Simulation summary

compound; symmetry; case; functional; remark; result
zinc indium gallium oxide ZnInGaO₄; R3m, No. 160; In-site Al, modeled as ordered, uncharged defects at 1E20/cm³; r2SCAN + T-matrix and Boltzmann transport; "this method missed its lab check; the real, disordered material conducts heat much less well"; "mode-averaged phonon-defect scattering rate at 0.5 THz with only the interatomic force constants (IFCs) perturbed 0.0043 ns⁻¹; mode-averaged phonon-defect scattering rate at 1 THz with only the interatomic force constants (IFCs) perturbed 0.063 ns⁻¹; mode-averaged phonon-defect scattering rate at 1.5 THz with only the interatomic force constants (IFCs) perturbed 0.31 ns⁻¹; mode-averaged phonon-defect scattering rate at 2 THz with only the interatomic force constants (IFCs) perturbed 0.91 ns⁻¹; mode-averaged phonon-defect scattering rate at 3 THz with only the interatomic force constants (IFCs) perturbed 18 ns⁻¹; mode-averaged phonon-defect scattering rate at 4 THz with only the interatomic force constants (IFCs) perturbed 14 ns⁻¹"
beta-Ga₂O₃; C2/m, No. 12; Ga-site Zr, Ga_oct site, charge state +1, n_def = 1 × 10²⁰ cm⁻³, scattering by free carriers not included; HSE06 (partly with r2SCAN force constants) + T-matrix and Boltzmann transport; "the same calculation in r2SCAN missed its lab check on dopants that give free carriers; the defect's scattering is probably a little low"; "mode-averaged phonon-defect scattering rate at 1.5 THz with only the interatomic force constants (IFCs) perturbed 0.61 ns⁻¹; mode-averaged phonon-defect scattering rate at 2 THz with only the interatomic force constants (IFCs) perturbed 3.2 ns⁻¹; mode-averaged phonon-defect scattering rate at 3 THz with only the interatomic force constants (IFCs) perturbed 44 ns⁻¹; mode-averaged phonon-defect scattering rate at 4 THz with only the interatomic force constants (IFCs) perturbed 65 ns⁻¹; mode-averaged phonon-defect scattering rate at 6 THz with only the interatomic force constants (IFCs) perturbed 35 ns⁻¹"